Computed values

crystal  symmetry  functional  magnetic moment per atom [Bohr magnetons per atom]
C12H8Br2CuN2O5  P-1  r2SCAN+rVV10  0.00